Computed values

Within DFT-PBEsol, NaTl₃Cu₄Te₂O₁₂ (space group C2/m) (remark: not the ground state) is found to have a computed energy gap between occupied and unoccupied states of 0.000 eV.
The (110) surface plane of CaPtP (calcium platinum phosphide) (space group Pmc2₁) (7.7 Å thick film) was studied in r²SCAN+D3(BJ), where its VBM depth below vacuum equals 3.4 eV.
Within DFT (LDA), the (100) surface plane of Zr₃Al₂ intermetallic (space group P4₂/mnm) (3.8 Å thick film) is found to have a work function φ of 4.1 eV.
Br substituting for Se in Y2TeSe (space group R3m) (1 in 7) was studied in DFT (LDA) (remark: doubtful), where its density of states within about 0.4 eV of the Fermi energy equals 0.481 states/eV per atom.
Within DFT-r2SCAN, Fe substituting for Cu in chalcopyrite CuAlS2 (space group I-42d) (1 in 8) is found to have a total spin magnetic moment of the cell of 2.999 μ_B and a maximum site-projected spin moment of 2.692 μ_B.
MgPb₄S₂Se₃ (space group R3m) was studied in PET-OMat-S (machine-learned potential), where its Hill shear modulus equals 22.80 GPa, its VRH Young's modulus equals 59.04 GPa, its C11 equals 71.92 GPa, its C12 equals 32.49 GPa, its C13 equals 37.38 GPa and its C33 equals 73.46 GPa.
Within DFT-r2SCAN, CsZnCdBO3Cl2 (space group R3) is found to have a cell volume per atom of 25 Å³ per atom.
The (100) surface of LaMnRuP2 (space group I-4m2) (10.0 Å film) was studied in PBEsol+DMFT, where its computed band-gap energy equals 0.0 eV.
Within SG4, Y₂BiTe (yttrium bismuth telluride) (space group R-3m) (remark: doubtful: it includes the strain energy of another functional's geometry) is found to have an E_form of -1.2 eV atom⁻¹.
Within DFT-PBEsol, a chromium dopant on an iron site in FeCoB₂ (iron cobalt boride) (space group Amm2) (substitution level 1/6) is found to have a density of states within about 0.4 eV of the Fermi energy of 0.760 states/eV per atom, a spin polarization ratio near the Fermi energy of -15.09 %, a total spin magnetic moment of the cell of 4.589 μ_B and a maximum site-projected spin moment of 0.890 μ_B.
Within DFT-PBEsol, the (0001) surface plane of Ir₃Al₄ intermetallic (space group R-3m) (6.7 Å thick film) is found to have a surface formation energy of 1.7 J m-2.
Within DFT-r2SCAN, P substituting for S (site 3 of 3) in Ba3Ti2S7 (space group I4/mmm) (1 in 14) is found to have a unit cell dimension a of 4.801 Å, a c lattice constant of 25.38 Å, a mean dopant-site bond length (CN = 2) of 2.372 Å and a relative change in volume per atom of 0.355 %.
Within DFT-r2SCAN, the (001) surface of SrIrIn2 (space group Cmcm) (12.1 Å film) is found to have a density of states within about 0.2 eV of the Fermi energy of 0.556 states/eV per atom.
Within r²SCAN+rVV10, a neutral bismuth self-interstitial in CaLa₂CoBi intermetallic (space group P4/mmm) (supercell of 30 atoms) is found to have a density of states within about 0.4 eV of the Fermi energy of 0.570 states/eV per atom.
Within DFT-HSE06, Cd2Zn4STe4Se (space group Cm) is found to have a computed band-gap energy of 1.4 eV.
Within HSE06+D3, a 2D sheet of ReSTe (space group P-1) (number of layers: 3) is found to have an average nearest-neighbor distance of 2.431 Å, a thickness d from the bottommost to the topmost atom of 16.58 Å and an avg. interlayer spacing of 6.560 Å.